| Crystal | Case | Functional | Remark | Harmonic wavenumber [cm-1] | Harmonic wavenumber with D in place of H [cm-1] |
|---|---|---|---|---|---|
| low-cristobalite SiO<sub>2</sub>(101) (single-silanol coverage: 4.9 nm⁻²) | band of the Si-O stretch of OH bonded to Hf and Si (one mode per cell) at the reacting site before the step O-HfCl3* + H2 → O-HfHCl2* + HCl (earlier: HfCl4 binds at O-H and loses Cl as HCl), 1.6 nm² cell | r2SCAN+rVV10 | such values missed their lab check in r2SCAN+rVV10; less sure, as it couples to atoms that were held | 829 | 808 |